Calculated properties

Calculations on a (001) slab of tetragonal Zn₂InGa₂ (I4/mmm) (outermost layer Zn, subsurface 2 Ga) with r²SCAN yield a work function of 3.69 eV. With r²SCAN, we obtain for a vacancy–chlorine defect pair (Va(O)–Cl(O)) in monoclinic ZrO₂ (P2₁/c) (remark: Cl_O–v_O(+5) may not be converged) a metastable transition level above valence band (+5/+4) of -0.51 eV. Calculations on the (001) surface of NbVO4 (C2/m) (ending in 2 O over V) with r²SCAN+U yield a tensile surface stress averaged over directions of 3.6 N/m. Calculations on the (10-1) surface of CrSb(PO4)2 (P21/m) (ending in O over 2 O) with r²SCAN+U yield an outer atoms move out from slab middle (O) of -0.15 Å. With r²SCAN+U, we obtain for a configurationally random alloy of Ba₅V₂.₅Cr₂.₅O₁₄ (P3̄m1) (remark: The cell didn't keep the structure that is given, since the atoms of one kind of site moved 0.15 Å together, so its values are those of a distorted form) a mean sizes of spin moments in atomic spheres (Cr) of 1.96 μB and a mean sizes of spin moments in atomic spheres (V) of 0.89 μB. With HSE06, we obtain for Cd vacancy in HgCdTe2 (Pmn21) (remark: further charges may be stable) a transition level above valence band (+2/0) of 0.10 eV, a transition level below conduction band (+2/0) of 0.62 eV, a transition level above valence band (0/-2) of 0.41 eV and a transition level below conduction band (0/-2) of 0.31 eV. With HSE06, we obtain for an antimony-for-tellurium substitution in orthorhombic Sc(TeO₃)F (Pnna) a transition level above valence band (+1/-1) of 1.59 eV and a transition level below conduction band (+1/-1) of 3.01 eV. With HSE06, we obtain for Al on Ge's site next to N on O's site in rutile GeO2 (P42/mnm) a transition level above valence band (-1/-2) of 3.04 eV and a transition level below conduction band (-1/-2) of 0.70 eV. Calculations on a (100) slab of orthorhombic Ba₄GeSiS₈ (Pmc2₁) (outermost layer S, subsurface Ba₂GeS₂, from the bulk band edges) with HSE06 yield an ionization potential of 6.31 eV. Calculations on Al migration by the vacancy mechanism in ZnO (wurtzite, on Zn's site, paired with a vacancy of Zn, charge -1) with CCSD(T) embedded in RPA+ (remark: this method missed its lab check) yield a migration barrier (within the (0 0 1) plane) of 1.85 eV. Calculations on a (310) slab of tetragonal HfTi₄Bi₄ (I4/m) (outermost layer Bi, subsurface Ti, Bi and Ti) with r²SCAN yield an outer atoms move out from slab middle (Bi) of -0.02 Å. Calculations on tetragonal Mg₂ZnN₂ (I4/mmm) with r²SCAN yield an energy above hull of 62 meV/atom, a cohesive energy of 3.50 eV/atom and a density of 3.97 g/cm³. With r²SCAN, we obtain for the (110) surface of Cu3Sn (Cmcm) (ending in Cu over Cu, Sn, Cu and Cu and, on the other side, ending in Sn over Cu and Cu) a mean surface energy of 1.11 J/m² and a mean tensile surface stress averaged over directions of 1.4 N/m. With r²SCAN, we obtain for the (31-2) surface of Ag2PbO2 (C2/c) (ending in half a plane of Ag over O, from the bulk band edges) an electron affinity of 3.56 eV. Calculations on a (120) slab of orthorhombic Ba₄Ti₃O₁₀ (Fmm2) (outermost layer half a plane of O, subsurface BaO, Ti, half a plane of O, BaO, 2 O, Ti, half a plane of O and BaO) with r²SCAN yield a surface energy of 1.09 J/m2. With r²SCAN with HSE06 band edges, we obtain for a vacant cadmium site in cubic ordered Cd₀.₁₂₅Zn₀.₈₇₅Se (F4̄3m) (in the growth that favours it most) (remark: further charges may be stable) a formation energy with Fermi level at valence band top (charge +4) of 2.04 eV, a formation energy with Fermi level at valence band top (charge +3) of 1.45 eV, a formation energy with Fermi level at valence band top (charge +2) of 1.29 eV, a formation energy with Fermi level at valence band top (charge 0) of 1.94 eV, a formation energy with Fermi level at valence band top (charge -1) of 2.24 eV and a formation energy with Fermi level at valence band top (charge -2) of 3.22 eV. With HSE06, we obtain for a phosphorus–manganese defect pair (P(N)–Mn(Ga)) in α-GaN a transition level above valence band (+2/+1) of 0.43 eV, a transition level below conduction band (+2/+1) of 2.77 eV, a transition level above valence band (+1/0) of 1.07 eV, a transition level below conduction band (+1/0) of 2.12 eV, a transition level above valence band (0/-1) of 2.32 eV and a transition level below conduction band (0/-1) of 0.88 eV. Calculations on a (011̄2) slab of rhombohedral BaNi₂(AsO₄)₂ (R3̄) (outermost layer O, subsurface Ni) with r²SCAN+U yield an empty surface states below conduction bottom of 0.46 eV and a tensile surface stress averaged over directions of 0.8 N/m. Calculations on the (110) surface of TbCu4Ag (F-43m) (ending in half a plane of Cu over TbCu2Ag) with r²SCAN yield a work function of 4.14 eV. With r²SCAN, we obtain for the (111) surface of L12 TiCo3 (Pm-3m) (ending in TiCo3 over TiCo3) a moment within spheres of topmost atoms (Ti) of 0.84 μB and a moment within spheres of topmost atoms (Co) of 1.58 μB. With r²SCAN with HSE06 band edges, we obtain for the oxygen self-interstitial in orthorhombic BaTiO₃ (remark: By its imaginary polar vibration the perfect crystal would distort at 0 K, and these numbers are for the undistorted form) a unpaired electrons (charge +2) of 0.00, a unpaired electrons (charge +1) of 1, a unpaired electrons (charge 0) of 0.00 and a unpaired electrons (charge -2) of 0.00. With r²SCAN+rVV10, we obtain for the (101) surface of Mg2TeSe (I-42d) (ending in half a plane of Te over Mg, from the bulk band edges) an ionization potential of 6.38 eV. Calculations on a (100) slab of L21 Co₂NbAl (outermost layer half a plane of Co, subsurface NbAl) with r²SCAN yield a moment within spheres of topmost atoms (Co) of 0.96 μB. With r²SCAN, we obtain for a boron-for-magnesium substitution in B1 MgO a transition level above valence band (+1/0) of 4.74 eV and a transition level above valence band (0/-1) of 5.43 eV. Calculations on the (0001) surface of GeSb4Se7 (P-3m1) (ending in Se over Sb, Se and Ge, from the bulk band edges) with HSE06 yield an electron affinity of 4.73 eV. With r²SCAN, we obtain for monoclinic Ag₂V₃TeS₆ (Pm) a states at Fermi level with spin-orbit coupling of 0.17 per eV per atom. Calculations on a (211) slab of pyrochlore Er₂Mn₂O₇ (outermost layer half a plane of ErMn, subsurface 2 O, from the bulk band edges) with HSE06 (remark: 4f levels left out) yield an ionization potential of 6.78 eV. With r²SCAN with HSE06 band edges, we obtain for a nitrogen-for-oxygen substitution in tetragonal LaBiCu₂O₂Se₂ (P4mm) (in the growth that favours it most) a formation energy with Fermi level in mid gap of 2.74 eV. With r²SCAN, we obtain for the (100) surface of SmBO3 (P-1) (ending in 2 O over Sm, from the bulk band edges) (remark: 4f levels left out) an electron affinity of 0.16 eV. With DD-RSH-CAM, we obtain for the bismuth self-interstitial in tetragonal YBi(PO₄)₂ (I4̄m2) (remark: further charges may be stable) a transition level above valence band (+3/+2) of 3.83 eV, a transition level below conduction band (+3/+2) of 3.83 eV, a transition level above valence band (+2/+1) of 4.08 eV, a transition level below conduction band (+2/+1) of 3.57 eV, a transition level above valence band (+1/-1) of 4.83 eV and a transition level below conduction band (+1/-1) of 2.83 eV. With r²SCAN, we obtain for a (011̄2) slab of rhombohedral Ta₁₄AuS₂ (R3̄) (outermost layer Ta, subsurface Ta and S) a work function of 3.88 eV. Calculations on a phosphorus-for-sulfur substitution in r-BS with HSE06 yield a transition level above valence band (0/-1) of 0.81 eV and a transition level below conduction band (0/-1) of 2.14 eV.